At the PET-OMat-S (machine-learned potential) level, the (100) surface plane of Mg4Bi2N (space group I4/mmm) (8.7 Å film) shows a γ_surf of 0.55 J m⁻². According to PET-OMAD-S (machine-learned potential), the (001) surface plane of ScZr2Bi (space group Cmcm) (8.5 Å film) has a γ_surf of 1.35 J m⁻². According to MS-B86bl, the (110) surface plane of MgAg2In (space group Fm-3m) (9.4 Å film) (remark: doubtful: it includes the strain energy of another functional's geometry) has a γ_surf of 0.73 J m⁻². According to HSE06, the (010) surface plane of IrSbS (space group Pca21) (6.0 Å film) has a γ_surf of 1.60 J m⁻². According to r²SCAN, the (100) surface plane of HgP2 (space group Pna21) (4.9 Å film) has a γ_surf of 0.39 J m⁻². According to PET-OMat-S (machine-learned potential), the (010) surface plane of Y6RuRh5 (space group Cmmm) (7.2 Å film) has a γ_surf of 1.24 J m⁻². At the PET-OMAD-S (machine-learned potential) level, the (110) surface plane of Bi3Te2Se2 (space group C2/m) (4.2 Å film) shows a γ_surf of 0.28 J m⁻². According to PBEsol, the (001) surface plane of Zr2O (space group P42/mnm) (4.9 Å film) has a γ_surf of 1.86 J m⁻².